DFT results

formula & symmetry & system & method & defect formation energy [eV] \\
\hline
YZr4N6 & Cmcm & neutral nitrogen monovacancy, N-rich & r2SCAN & 3.92 \\
AgPd2Se4 & P2/m & neutral Se vacancy, Se-rich & r2SCAN+rVV10 & 1.38 \\
CsAlO2 (cesium aluminate) & Fd-3m & neutral oxygen monovacancy, O-rich & HSE06 & 6.43 \\
CuHg2BS4 & I-4 & neutral copper monovacancy, Cu-rich & r2SCAN & 0.61 \\
ErWN2 & Pnma & neutral nitrogen monovacancy, N-rich & r2SCAN & 2.41 \\
Ga4ZrO8 & C2/m & neutral oxygen monovacancy, O-rich & HSE06 & 4.32 \\
SrAu2Ge2 & I4/mmm & neutral strontium monovacancy, Sr-rich & r2SCAN & 3.77 \\
BiScTe3 & R3m & neutral bismuth monovacancy, Bi-rich & r2SCAN+rVV10 & 1.41 \\
inverse spinel magnesium indium oxide & Imma & neutral oxygen monovacancy, O-rich & r2SCAN & 4.12 \\
Sc2Pd3Sn & P-3m1 & neutral Pd vacancy, Pd-rich & r2SCAN & 0.95 \\
orthorhombic SrSnO3 & Pnma & neutral O vacancy, O-rich & r2SCAN & 4.69 \\
AgZnInTe3 & Cm & neutral tellurium monovacancy, Te-rich & r2SCAN+rVV10 & 1.78 \\
Cu2CdSnTe2Se2 & C2 & neutral Se vacancy, Se-rich & r2SCAN+rVV10 & 1.96 \\
Sr3Ag4Al4 & Immm & neutral strontium monovacancy, Sr-rich & r2SCAN & 2.52 \\
Cs2Au3Bi5 & Ibam & neutral bismuth monovacancy, Bi-rich & r2SCAN+rVV10 & 0.45 \\
La2W19O57 & P-1 & neutral oxygen monovacancy, O-rich & r2SCAN+U & 4.21 \\